Computed values

- amorphous indium gallium oxide with an atomic In:Ga ratio of 2:1, In atom (neighbours O at 2.06, 2.11, 2.15, 2.37 and 2.57 Å; H at 1.85 Å; nearest metal Ga at 3.28 Å; 1.85 Å from the defect) at interstitial H (charge -1; as H on metal; nearest metals In at 1.9 Å, In at 1.9 Å, Ga at 2.6 Å, In at 3.2 Å and Ga at 3.3 Å): DFT (r2SCAN) (remark: not checked against measurements; a learned potential made the glass; usually not the lowest form at this charge; includes a lasting rearrangement of the glass; without the cell's charged background, about 0.2 eV higher per unit of positive charge; with the core hole its sign may differ) initial-state In 1s core-level shift (CLS) from the mean In binding energy in the defect-free film -0.08 eV, initial-state ΔBE(In 1s) vs. the same atom without the defect -0.12 eV
- amorphous Si2N2O with 1.7 NH2, 3.4 OH and 3.4 NH per nm², etch step (*O)2Si(OH)2 + H2O(g) → (*O)Si(OH)3 + *OH (H2O breaking the Si-O back bond, with a neighbouring group of the surface as the proton's relay; once the site has reacted with 1 H2O), at the Si that starts bonded to O at 1.60, O at 1.63, O at 1.63 and O at 1.63 Å, whose 1.63 Å bond breaks, 1.18 nm² cell: r2SCAN+rVV10 (remark: not checked against measurements; one patch of a glass that a learned potential made; one site of one small amorphous model; the surface is metastable, as it has a lower form) E$_{ads}$ of the reactant (negative if bound) -0.80 eV, reaction energy E$_{rxn}$ of product formation at the best site located, referenced to infinitely separated reactants -1.04 eV
- MoCl5 adsorbed on GaN(0001), with OH on three in four of the top Ga atoms and H2O on the rest, coverage 0.95 per nm², reacted: split into MoOCl4 (with O from the surface, unbound) and Cl (on Ga), 1 Mo-Cl bond opened: ωB97M-V//r2SCAN+rVV10 (remark: not checked against measurements; the slab has an unscreened polarization field; the surface is metastable, as it has a lower form; other products may be lower) adsorption energy of the reacted state relative to the gas-phase molecule (negative if exothermic) -2.71 eV
- a single Ir adatom at an A step (with a square microfacet) of Os(0001): transition-state theory on RPBE with r2SCAN+rVV10's prefactor (remark: the same calculation in r2SCAN+rVV10 missed its lab check on barriers) on-terrace surface-diffusion hopping rate per path at 25 °C 0.96 s⁻¹, on-terrace surface-diffusion hopping rate per path at 100 °C 310 s⁻¹, on-terrace surface-diffusion hopping rate per path at 250 °C 230000 s⁻¹, on-terrace surface-diffusion hopping rate per path at 400 °C 8.8e+06 s⁻¹
- an extra Be atom in organosilicate glass (SiCOH) with two methyl groups to three Si, mean over cells' lowest sites: DD-PBE0 on r2SCAN geometries (remark: not checked against measurements; the glass is a bond-switching model) (0/+2) thermodynamic transition level above the valence band edge 5.18 eV
- the gas-phase reaction Hf(N(CH3)2)3Cp + SiH(NH2)3 → HfH(N(CH3)2)3 + Si(NH2)3(cyclo[CHCHCHCHCH]), second reactant: a molecular model of a hydride on nitride; surface modeled: silicon nitride: PBE0-D3(BJ)//ωB97X-D3(BJ) (remark: not checked against measurements) reaction enthalpy ΔH$_r$ (298 K) 144.5 kJ mol⁻¹
- amorphous In-Ga-Zn oxide (In:Ga:Zn = 5:1:3), Ga atom (bonded to 4 O at 1.86 to 1.90 Å), defect-free, quenched sample 6: r2SCAN with semicore states (remark: such values missed their lab check; a learned potential made the glass) ⁷¹Ga C_Q 20.1 MHz
- amorphous indium gallium oxide with an atomic In:Ga ratio of 1:5, O atom (bonded to 3 Ga; 2.84 Å from the defect) (the lower in coupling of 2 such) at an O vacancy with two H 3.9 and 4.1 Å away (charge 0; as two H on metals; the missing O was bonded to 3 Ga; the metals nearest to the vacant site are Ga at 2.1 Å, Ga at 2.1 Å, Ga at 2.8 Å, Ga at 2.9 Å and Ga at 2.9 Å): HSE06 on r2SCAN geometries (remark: such values missed their lab check; a learned potential made the glass; includes a lasting rearrangement of the glass) ¹⁷O C_Q 5.03 MHz